Computed values

r²SCAN+rVV10 run on Sc-doped, O-deficient tetragonal ZrO₂ (P42/nmc) with Sc on 12.5% of cation sites and compensating vacancies on 3.12% of O sites, on a (111) polar-phase template at +2% epitaxial strain, in its own energetically favored orientation, one Zr₂₈Sc₄O₆₂ quasirandom configuration (remark: the tetragonal cell is distorted, and is tetragonal only on average) finished: density = 5.690 g/cm³, effective polar phonon frequency = 237 cm-1